DFT results

Q: What does HSE06 give for an oxygen monovacancy in baddeleyite-type hafnium oxide (at the O site with 4 Hf neighbors (average distance 2.20 Å), spin moment 1 μB in the -1 charge state and 2 μB in the -2 charge state) (remark: the spin is unsure; such values missed their lab check)?
A: The Franck–Condon relaxation energy in charge state -1 after a vertical transition from charge state -2 is 0.71 eV, the Huang–Rhys factor S for relaxation in charge state -1 from the geometry of charge state -2 is 19, the effective phonon frequency ħΩ for charge state -1 in the -1/-2 configuration coordinate diagram is 27 meV and the effective phonon frequency ħΩ for charge state -2 in the -1/-2 configuration coordinate diagram is 26 meV.

Task: estimate the DD-r2SCAN result for the iridium interstitial in beta-silicon nitride (total magnetic moment 1 μB for q = -2 and 0 μB for q = -3, metastable configuration at q = -3) (remark: one charge is never the lowest (negative U); such values missed their lab check).
Answer: Franck–Condon relaxation energy in charge state -2 after a vertical transition from charge state -3 0.69 eV, Huang–Rhys factor S for relaxation in charge state -2 from the geometry of charge state -3 9.4, effective phonon frequency ħΩ for charge state -2 in the -2/-3 configuration coordinate diagram 62 meV, Franck–Condon relaxation energy in charge state -3 after a vertical transition from charge state -2 0.77 eV, Huang–Rhys factor S for relaxation in charge state -3 from the geometry of charge state -2 9.7 and effective phonon frequency ħΩ for charge state -3 in the -2/-3 configuration coordinate diagram 69 meV